Calculated properties

Al2Cu (I4/mcm, #140), migration of the phosphorus interstitial, highest-lying saddle configuration for diffusion in 3D, phosphorus neighboured by 3 Cu and 3 Al, host aluminum dislodged from lattice sites
functional: r2SCAN
energy ħω of the lower of the two P modes transverse to the diffusion path (frozen lattice): 28 meV
upper local-mode energy ħω_⊥ of phosphorus transverse to the path (frozen host): 52 meV